Calculated properties

r²SCAN+rVV10 gives orthorhombic CaCuIn2 (Cmcm, No. 63) a share of sunlight that a flat surface absorbs of 39 %, a plasmonic quality −ε1/ε2 at 555 nm of 0.11, a reflectance at 555 nm of 59 %, a transmittance of daylight through a film 10 nm thick of 19 %, a contrast of the reflectance between polarisations at 555 nm of 8 points and a ratio of the second-greatest to the greatest of the three principal plasma energies of 0.86.
DFT (r2SCAN) gives β-magnesium silver antimonide (P4/nmm, No. 129) a share of sunlight that a flat surface absorbs of 55 %, a plasmonic quality −ε1/ε2 at 633 nm of 0.00, a reflectance at 633 nm of 49 %, a transmittance of daylight through a film 10 nm thick of 21 %, a contrast of the reflectance between polarisations at 633 nm of 16 points and a mean ε2 of the transitions between bands from 800 to 2500 nm of 4.5.
DFT (r2SCAN) predicts that ThBi4Te (P4/nmm) has a share of sunlight that a flat surface absorbs of 34 %, a plasmonic quality −ε1/ε2 at 633 nm of 0.02, a reflectance at 633 nm of 63 % and a contrast of the reflectance between polarisations at 633 nm of 16 points.
DFT (r2SCAN) predicts that padmaite (BiPdSe) has a share of sunlight that a flat surface absorbs of 46 %, a plasmonic quality −ε1/ε2 at 633 nm of 0.00 and a reflectance at 633 nm of 51 %.
DFT (r2SCAN) gives 1T-palladium ditelluride a share of sunlight that a flat surface absorbs of 26 %, a plasmonic quality −ε1/ε2 at 633 nm of 0.98, a reflectance at 633 nm of 77 % and a transmittance of daylight through a film 10 nm thick of 22 %.
DFT (r2SCAN) predicts that cubic PdGaAl (F-43m, No. 216) has a share of sunlight that a flat surface absorbs of 19 %, a plasmonic quality −ε1/ε2 at 532 nm of 1.88, a reflectance at 532 nm of 73 % and a transmittance of daylight through a film 10 nm thick of 57 %.
DFT (r2SCAN) gives orthorhombic LuSeS2 (Cmcm, No. 63) a share of sunlight that a flat surface absorbs of 36 %, a plasmonic quality −ε1/ε2 at 633 nm of 3.32, a reflectance at 633 nm of 68 % and a transmittance of daylight through a film 10 nm thick of 73 %.
DFT (r2SCAN) predicts that cubic LiPt4Ga8 (Pm-3m, No. 221) has a share of sunlight that a flat surface absorbs of 24 %, a plasmonic quality −ε1/ε2 at 633 nm of 2.11, a reflectance at 633 nm of 80 %, a transmittance of daylight through a film 10 nm thick of 51 %, a contrast of the reflectance between polarisations at 633 nm of 0 points and a ratio of the second-greatest to the greatest of the three principal plasma energies of 1.
DFT (r2SCAN) gives hexagonal VWP2 (P6_3/mmc, No. 194) a share of sunlight that a flat surface absorbs of 46 %, a plasmonic quality −ε1/ε2 at 633 nm of 0.00 and a reflectance at 633 nm of 50 %.
DFT (r2SCAN) predicts that tetragonal BaGa3Ge (I4mm, No. 107) has a share of sunlight that a flat surface absorbs of 38 %, a plasmonic quality −ε1/ε2 at 250 nm of 0.95, a reflectance at 250 nm of 61 % and a transmittance of daylight through a film 10 nm thick of 16 %.
r²SCAN+rVV10 gives tetragonal Li2Hg3PbBi4 (P4/mmm, No. 123) a share of sunlight that a flat surface absorbs of 12 %, a plasmonic quality −ε1/ε2 at 633 nm of 2.94, a reflectance at 633 nm of 90 %, a transmittance of daylight through a film 10 nm thick of 26 %, a contrast of the reflectance between polarisations at 633 nm of 4 points and a ratio of the second-greatest to the greatest of the three principal plasma energies of 1.
DFT (r2SCAN) predicts that trigonal Mg2Au2Sn (P-3m1, No. 164) has a share of sunlight that a flat surface absorbs of 36 %, a plasmonic quality −ε1/ε2 at 633 nm of 0.03, a reflectance at 633 nm of 61 %, a transmittance of daylight through a film 10 nm thick of 16 %, a contrast of the reflectance between polarisations at 633 nm of 16 points and a ratio of the second-greatest to the greatest of the three principal plasma energies of 1.
DFT (r2SCAN) gives Nb2Sn (I4/mmm) a share of sunlight that a flat surface absorbs of 45 %, a plasmonic quality −ε1/ε2 at 633 nm of 0.00, a reflectance at 633 nm of 54 %, a transmittance of daylight through a film 10 nm thick of 19 %, a contrast of the reflectance between polarisations at 633 nm of 1 points and a ratio of the second-greatest to the greatest of the three principal plasma energies of 0.88.
DFT (r2SCAN) gives cubic ScMg3Pt4 (Im-3m, No. 229) a share of sunlight that a flat surface absorbs of 25 %, a plasmonic quality −ε1/ε2 at 633 nm of 1.42, a reflectance at 633 nm of 77 %, a transmittance of daylight through a film 10 nm thick of 36 %, a contrast of the reflectance between polarisations at 633 nm of 0 points and a ratio of the second-greatest to the greatest of the three principal plasma energies of 1.
DFT (r2SCAN) gives tetragonal BaHg2CdZn (P4/nmm, No. 129) a share of sunlight that a flat surface absorbs of 37 %, a plasmonic quality −ε1/ε2 at 532 nm of 0.38, a reflectance at 532 nm of 59 % and a transmittance of daylight through a film 10 nm thick of 27 %.
r²SCAN+rVV10 gives tetragonal CsTlPo4 (P4/mmm, No. 123) a share of sunlight that a flat surface absorbs of 34 %, a plasmonic quality −ε1/ε2 at 633 nm of 3.97, a reflectance at 633 nm of 70 %, a transmittance of daylight through a film 10 nm thick of 81 % and a contrast of the reflectance between polarisations at 633 nm of 69 points.
DFT (r2SCAN) predicts that cubic Sc2PdPt (Fm-3m, No. 225) has a share of sunlight that a flat surface absorbs of 37 %, a plasmonic quality −ε1/ε2 at 633 nm of 0.91, a reflectance at 633 nm of 60 %, a transmittance of daylight through a film 10 nm thick of 56 %, a contrast of the reflectance between polarisations at 633 nm of 0 points and a ratio of the second-greatest to the greatest of the three principal plasma energies of 1.
DFT (r2SCAN) predicts that tetragonal RbPt4Si4 (I4/m, No. 87) has a share of sunlight that a flat surface absorbs of 61 %, a plasmonic quality −ε1/ε2 at 633 nm of 0.00, a reflectance at 633 nm of 38 %, a transmittance of daylight through a film 10 nm thick of 35 %, a contrast of the reflectance between polarisations at 633 nm of 8 points and a mean ε2 of the transitions between bands from 800 to 2500 nm of 3.5.
DFT (r2SCAN) gives NiAs-type IrSn a share of sunlight that a flat surface absorbs of 39 %, a plasmonic quality −ε1/ε2 at 633 nm of 0.51, a reflectance at 633 nm of 58 %, a transmittance of daylight through a film 10 nm thick of 31 %, a contrast of the reflectance between polarisations at 633 nm of 29 points and a mean ε2 of the transitions between bands from 800 to 2500 nm of 16.5.
DFT (r2SCAN) gives orthorhombic ordered Mg0.75Zn0.25 (Cmcm, No. 63) a share of sunlight that a flat surface absorbs of 15 %, a plasmonic quality −ε1/ε2 at 300 nm of 4.71, a reflectance at 300 nm of 87 % and a transmittance of daylight through a film 10 nm thick of 16 %.
r²SCAN+rVV10 gives BaGe (Cmcm) a share of sunlight that a flat surface absorbs of 59 %, a plasmonic quality −ε1/ε2 at 633 nm of 0.00 and a reflectance at 633 nm of 40 %.
DFT (r2SCAN) predicts that BaBi2Sb (P42/mmc) has a share of sunlight that a flat surface absorbs of 40 %, a plasmonic quality −ε1/ε2 at 633 nm of 0.61, a reflectance at 633 nm of 54 %, a transmittance of daylight through a film 10 nm thick of 41 % and a contrast of the reflectance between polarisations at 633 nm of 45 points.
DFT (r2SCAN) predicts that cubic MgCu2Ge (Fm-3m, No. 225) has a share of sunlight that a flat surface absorbs of 37 %, a plasmonic quality −ε1/ε2 at 633 nm of 0.00, a reflectance at 633 nm of 58 %, a transmittance of daylight through a film 10 nm thick of 10 %, a contrast of the reflectance between polarisations at 633 nm of 0 points and a ratio of the second-greatest to the greatest of the three principal plasma energies of 1.
DFT (r2SCAN) gives CaCu5-type YCu5 a share of sunlight that a flat surface absorbs of 28 %, a plasmonic quality −ε1/ε2 at 555 nm of 0.70, a reflectance at 555 nm of 62 %, a transmittance of daylight through a film 10 nm thick of 38 %, a contrast of the reflectance between polarisations at 555 nm of 11 points and a ratio of the second-greatest to the greatest of the three principal plasma energies of 0.62.
DFT (r2SCAN) gives cubic MgCu2Ga (Fm-3m, No. 225) a share of sunlight that a flat surface absorbs of 30 %, a plasmonic quality −ε1/ε2 at 250 nm of 0.90, a reflectance at 250 nm of 57 %, a transmittance of daylight through a film 10 nm thick of 16 %, a contrast of the reflectance between polarisations at 250 nm of 0 points and a ratio of the second-greatest to the greatest of the three principal plasma energies of 1.
DFT (r2SCAN) predicts that hexagonal SrAlSi (P-6m2, No. 187) has a share of sunlight that a flat surface absorbs of 58 %, a plasmonic quality −ε1/ε2 at 800 nm of 0.00, a reflectance at 800 nm of 32 %, a transmittance of daylight through a film 10 nm thick of 42 % and a contrast of the reflectance between polarisations at 800 nm of 20 points.
r²SCAN+rVV10 predicts that orthorhombic SrAu4Zn (Cmmm, No. 65) has a share of sunlight that a flat surface absorbs of 25 %, a plasmonic quality −ε1/ε2 at 633 nm of 1.73, a reflectance at 633 nm of 78 %, a transmittance of daylight through a film 10 nm thick of 48 % and a contrast of the reflectance between polarisations at 633 nm of 22 points.
DFT (r2SCAN) predicts that tetragonal PdPb2 (I4/mcm, No. 140) has a share of sunlight that a flat surface absorbs of 29 %, a plasmonic quality −ε1/ε2 at 633 nm of 0.65, a reflectance at 633 nm of 69 % and a transmittance of daylight through a film 10 nm thick of 20 %.
DFT (r2SCAN) gives cubic CaZn (Pm-3m, No. 221) a share of sunlight that a flat surface absorbs of 30 %, a plasmonic quality −ε1/ε2 at 250 nm of 0.77, a reflectance at 250 nm of 51 % and a transmittance of daylight through a film 10 nm thick of 37 %.
r²SCAN+rVV10 gives BaTl2 (P63/mmc) a share of sunlight that a flat surface absorbs of 39 %, a plasmonic quality −ε1/ε2 at 633 nm of 0.46, a reflectance at 633 nm of 68 %, a transmittance of daylight through a film 10 nm thick of 24 %, a contrast of the reflectance between polarisations at 633 nm of 12 points and a ratio of the second-greatest to the greatest of the three principal plasma energies of 1.
DFT (r2SCAN) gives AlB2-type titanium diboride a share of sunlight that a flat surface absorbs of 42 %, a plasmonic quality −ε1/ε2 at 633 nm of 0.00, a reflectance at 633 nm of 57 % and a transmittance of daylight through a film 10 nm thick of 21 %.
r²SCAN+rVV10 predicts that NaMg2AgP (P4/nmm) has a share of sunlight that a flat surface absorbs of 55 %, a plasmonic quality −ε1/ε2 at 633 nm of 0.00 and a reflectance at 633 nm of 44 %.